{"formula": "amorphous In-Ga-Zn oxide (In:Ga:Zn = 1:4:1)", "case": "12 Zn atoms, defect-free, quenched sample 4", "xc": "r²SCAN with semicore states", "remark": "such values missed their lab check; a learned potential made the glass", "mean absolute ⁶⁷Zn NQCC (C_Q) over all Zn nuclei [MHz]": 27.4, "magnitude of the ⁶⁷Zn quadrupole coupling constant C_Q averaged over the 8 atoms with 4 O nearest neighbors [MHz]": 26.5, "magnitude of the ⁶⁷Zn quadrupole coupling constant C_Q averaged over the 3 atoms with 5 O nearest neighbors [MHz]": 21.9}
{"formula": "amorphous Ga-Zn oxide (Ga:Zn = 2:1)", "case": "defect-free", "xc": "LAK on r²SCAN geometries", "remark": "such values missed their lab check; a learned potential made the glass", "mean size of the quadrupole coupling C_Q of ⁶⁷Zn, highest of 8 quenched samples [MHz]": 25.9, "1σ scatter of the mean quadrupole coupling constant magnitude C_Q of ⁶⁷Zn over 8 quenched samples [MHz]": 2.1, "gallium-71 mean absolute C_Q (average of 8 quenched samples) [MHz]": 16.0, "gallium-71 mean absolute C_Q (min of 8 quenched samples) [MHz]": 15.0, "average magnitude of the ⁷¹Ga quadrupole coupling constant C_Q, maximum of 8 quenched samples [MHz]": 16.8, "1σ scatter of the mean absolute C_Q = e²qQ/h of ⁷¹Ga over 8 quenched samples [MHz]": 0.8}
{"formula": "amorphous gallium zinc oxide with an atomic Ga:Zn ratio of 1:5", "case": "60 Zn atoms, undefected host, quenched structure no. 3", "xc": "r²SCAN with semicore states", "remark": "such values missed their lab check; a learned potential made the glass", "mean absolute ⁶⁷Zn NQCC (C_Q) over all Zn nuclei [MHz]": 22.5, "magnitude of the ⁶⁷Zn quadrupole coupling constant C_Q averaged over the 47 atoms with 4 O nearest neighbors [MHz]": 22.6, "magnitude of the ⁶⁷Zn quadrupole coupling constant C_Q averaged over the 11 atoms with 5 O nearest neighbors [MHz]": 17.0}
{"formula": "amorphous oxide with a metal composition of In:Ga:Zn = 2:3:1", "case": "12 Zn atoms, undefected host, quenched structure no. 5", "xc": "LAK on r²SCAN geometries", "remark": "such values missed their lab check; a learned potential made the glass", "mean absolute ⁶⁷Zn NQCC (C_Q) over all Zn nuclei [MHz]": 21.5, "magnitude of the ⁶⁷Zn quadrupole coupling constant C_Q averaged over the 8 atoms with 4 O nearest neighbors [MHz]": 24.2, "magnitude of the ⁶⁷Zn quadrupole coupling constant C_Q averaged over the 4 atoms with 5 O nearest neighbors [MHz]": 16.0}